r2SCAN gives Co2LaLuSi2 (No. 74) a calculated band gap of 0.00 eV.

optB88-vdW predicts that Cu2CdSnSe3Te (Cm) (-1.5% biaxial strain in the (010) plane) has an energy relative to the unstrained cell of 3.238 meV/atom and a mean in-plane stress, positive in tension of -1.236 GPa.